At the DFT (PBEsol) level, TaIrGe (F-43m) (+2% biaxial strain in the (110) plane, other dimensions held) shows a static relative permittivity of 27.
At the r2SCAN meta-GGA level, Ca4Sn2SeO7 (Pm) (remark: doubtful) shows a harmonic average of the effective mass of holes over crystal directions of 0.463 m0.